First-principles data

We ran r2SCAN on an O atom (bonded to 2 In and 1 Ga; 2.79 Å from the defect) at an O vacancy (charge 0; the missing O was bonded to 1 In, 1 Ga and 1 Zn; nearest metals Ga at 1.7 Å, Zn at 1.8 Å, In at 2.4 Å, Zn at 3.2 Å and In at 3.4 Å) in am-InGaZnO4 (remark: such values missed their lab check; a learned potential made the glass) and found that its ¹⁷O C_Q is 4.90 MHz and its electric field gradient asymmetry parameter is 0.86.